DFT results

HSE06 hybrid DFT run on ScAg8 (100) surface in I4/mmm, 8.6 Å thick layer finished: vacuum work function = 4.2 eV
r2SCAN+D3(BJ)+SOC run on Sc6IrAg5 (010) surface in Cmmm, 14.3 Å thick layer finished: vacuum work function = 3.7 eV
GGA-PBEsol run on CaAuSb (10-10) surface in P6_3mc, 12.1 Å thick layer finished: vacuum work function = 4.0 eV
GGA-PBEsol run on TaRhCuGa (110) surface in F-43m, 6.5 Å thick layer finished: vacuum work function = 4.6 eV